Simulation summary

## ordered SnS0.125Te0.875 (Pmmm, orthorhombic), (100) plane strained biaxially by -1%
PBEsol results
theoretical band-gap energy: 0.00 eV

## Sc5InN6 (C2/m), -1.6% biaxial strain in the (001) plane
PBE results
distance from In to its farthest first-shell neighbor: 2.380 Å
strain perpendicular to the (001) plane: 1.089 %

## L12 NiAu3 (Pm-3m, cubic), under uniaxial strain of +3% in the [110] direction, other dimensions fixed
PBEsol results
average distance from each atom to its closest neighbor: 2.807 Å
d_min(Au–first shell): 2.807 Å
distance from Au to its farthest first-shell neighbor: 2.892 Å

## W3MoSe8 (P-6m2), +0.75% uniaxial strain along [1-100]
GFN1-xTB (tight binding) results
strain energy Es: 0.531 meV atom⁻¹
uniaxial stress (tension positive): 1.175 GPa

## ordered W0.5Mo0.5Se2 (P-6m2, hexagonal)
LDA results
average electron effective mass: 0.53 m0

## BaPbTi2O6 (Amm2), at 3 GPa
PBEsol results
remark: doubtful
mh* (harmonic average over directions): 0.887 m0

## WMo2Si6 (C222), -1.6% uniaxial strain along [010]
PBEsol results
distance from Mo to its farthest first-shell neighbor: 2.662 Å
average transverse strain: 0.307 %

## GaB3P4 (P-43m, cubic)
PBE results
polycrystalline Poisson's ratio ν (Hill average): 0.171
Vickers hardness (empirical model): 16.70 GPa
aggregate compressional wave velocity VP: 9.051 km/s
polycrystalline transverse sound velocity: 5.704 km/s
θD from the mean sound velocity: 779.1 K

## alpha-Al2O3 (R-3c)
MACE-MPA-0 (machine-learned potential) results
E_form: -3.17 eV atom⁻¹
experiment: formation enthalpy -1675.7 kJ/mol (α)

## TlGaSeTe (Fmmm), +2% uniaxial strain along [100]
HSE06@PBE results
theoretical smallest direct gap: 0.904 eV

## CoCuAl2 (P4/mmm, tetragonal), external pressure of 8 GPa
PBE results
remark: without LO-TO splitting
ω_max(Γ): 387 cm^-1

## ordered AlAs0.5Sb0.5 (F-43m, cubic)
HSE06 results
remark: doubtful: it includes the strain energy of another functional's geometry
E − E(P-4m2 ordering): 6.887 meV atom⁻¹

## germanium telluride (GeTe), freestanding sheet
HSE06@PBE results
theoretical smallest direct gap: 0.996 eV

## NaPO3 (R-3c), -1.5% biaxial strain in the (0001) plane
PBE results
strain energy Es: 1.698 meV atom⁻¹
average of the two in-plane principal stresses (tension taken as positive): -1.113 GPa

## Sr2ZrRuO6 (P4/mmm, tetragonal), initial space group P4mm
MACE-MPA-0 (machine-learned potential) results
mean atomic volume: 13.8 Å³/atom

## ScBN2 (P-3m1, trigonal), with the lattice vectors of AlBN2
optB86b-vdW results
remark: doubtful
DOS within ~0.2 eV of EF: 0.513 states/eV per atom